1. GeBiTe2Se [C2]: r2SCAN+D3(BJ) electron band mass 0.13 m₀
2. calcium magnesium selenide CaMgSe2 [P4/mmm]: vdW-DF-cx electron band mass 0.28 m₀
3. magnesium copper phosphide MgCuP [P6_3mc]: OFR2 electron band mass 0.35 m₀
4. Ag2CdGeS3Se [Cm]: PBEsol (remark: doubtful: the gap is so narrow that the bands may be inverted) electron band mass 0.06 m₀
5. In2Se2S [Cm]: r2SCAN+rVV10 electron band mass 0.14 m₀
6. MgCd3Zn3Te7 [R3m]: PBEsol+D3(BJ) electron band mass 0.08 m₀
7. GeSi4C5 [I-4m2]: mBJ (remark: doubtful) electron band mass 0.32 m₀
8. Zn3Se2Te [I-4m2]: PBEsol electron band mass 0.08 m₀
9. ordered Rb2S0.5Se0.5 [R-3m]: LDA electron band mass 0.30 m₀
10. ordered Mg0.4Zn0.6Se0.2Te0.8 [R3m]: PBEsol electron band mass 0.11 m₀
11. CaGa2Se2Te2 [Cccm]: r2SCAN electron band mass 0.34 m₀
12. LaGaOS2 [Pca2_1]: LDA electron band mass 1.25 m₀
13. cesium cadmium arsenide CsCdAs [C2/m]: TASK electron band mass 0.34 m₀
14. Al5P3As2 [Imm2]: HSE06 (remark: doubtful) electron band mass 0.32 m₀
15. Cs2TiF4Cl2 [C2/m]: PBEsol (remark: doubtful) electron band mass 8.08 m₀
16. LiSrSb [P63/mmc]: AM05 electron band mass 0.36 m₀
17. ordered TlCd0.5Zn0.5F3 [P4/mmm]: PBEsol electron band mass 0.52 m₀
18. NaBeSb [P4/nmm]: r2SCAN electron band mass 0.32 m₀
19. CaGa2As2O7 [R32]: PBEsol electron band mass 1.58 m₀
20. Sn2SiN4 [P21/m]: r2SCAN electron band mass 0.23 m₀
21. sodium lithium indium iodide Na2LiInI4 [I4/mmm]: WC electron band mass 0.22 m₀
22. potassium silver antimonide K3Ag3Sb2 [R-3m]: r2SCAN electron band mass 0.29 m₀
23. BaGeTe2 [R-3m]: r2SCAN electron band mass 0.23 m₀
24. cesium potassium gold phosphide CsKAuP [Ama2]: BEEF-vdW electron band mass 0.36 m₀
25. niobium ruthenium phosphide NbRuP [F-43m]: r2SCAN electron band mass 0.28 m₀
26. TlMgInI2Br4 [C2]: PBEsol electron band mass 0.77 m₀
27. cesium barium chloride CsBaCl3 [P4/mbm]: PBEsol electron band mass 0.43 m₀
28. Sr4H3F5 [P-43m]: EV93 (remark: doubtful) electron band mass 2.52 m₀
29. lithium tantalum nitride LiTaN2 [I-42d]: r2SCAN electron band mass 0.50 m₀
30. MgHgS2 [I-42d]: r2SCAN electron band mass 0.21 m₀
31. ordered K0.5Na2.5H2F [Cmmm]: r2SCAN+D4 electron band mass 1.06 m₀
32. InGeTe3 [R-3]: HSE06+D3(BJ) electron band mass 0.31 m₀